Computed values

formation of adsorbed cyclopentadiene and H* from cyclo[CH2CH2CHCHCH]* on W(110) by RPBE//rev-vdW-DF2 (remark: not checked against measurements) → reaction energy (each species adsorbed separately) -0.57 eV
dissociation of adsorbed HCOOH into adsorbed CHOH and O on Mo(110) by RPBE//rev-vdW-DF2 (remark: not checked against measurements) → reaction energy (each species adsorbed separately) -1.12 eV